* Ge(100)-(2×1) with H-Ge-Ge-H surface dimers (one H per dimer atom), reaction Si2H6 → SiH2(SiH3)* + H*, 1.28 nm² cell: r2SCAN+rVV10 d_Si-Ge (new bond, product state) 2.38 Å, d_H-Ge (new bond, product state) 1.53 Å
* 0.25 ML O(hcp)/Ru(0001) in the (2×2) phase, reaction Ru(EtCp)2 → C14H17Ru* + H* (by C-H scission, with the H going to the surface's O; Ru(EtCp)2 = bis(ethylcyclopentadienyl)ruthenium) at a full inhibitor layer of aniline (bound by aniline → C6H6N* + ½ H2; 4.0 per nm²), 1.76 nm² cell: r2SCAN+rVV10 (remark: the inhibitors move aside, over an unknown barrier) Bader charge on the reacting Ru atom in the transition state 0.14 e, Bader charge on the reacting O atom in the transition state -1.02 e, Bader charge on the reacting C atom in the transition state -0.33 e, Bader charge on the reacting H atom in the transition state 0.43 e
* pristine TiC(100), RuO4 adsorbed, 1.21 nm² cell: r2SCAN+rVV10 (remark: a structure isn't fully relaxed) adsorption-induced change in cell dipole moment, positive with the positive end outward -0.72 e Å, work function change ΔΦ on adsorption 1.14 eV, ZPVE contribution to the adsorption energy 0.03 eV, entropy change upon adsorption within the harmonic approximation, T = 250 °C, p = 1 bar -200 J/(mol K)
* NiSi(010) (bare, space group Pnma, shortest axis b), reaction Hf(NMe2)4 → Hf(NMe2)3* + NMe2* (Hf(NMe2)4 = tetrakis(dimethylamido)hafnium) at a full inhibitor layer of butanethiol (bound by BuSH → C4H9S* + H*; 4.4 per nm²), less one molecule per cell,, 1.13 nm² cell: optB88-vdW//r2SCAN+rVV10 (remark: not checked against measurements; crowded by its periodic images; from a constrained structure, not a true saddle; the reference layer relaxed to a lower form; the slab has a lower form) reaction barrier from the adsorbed state 3.64 eV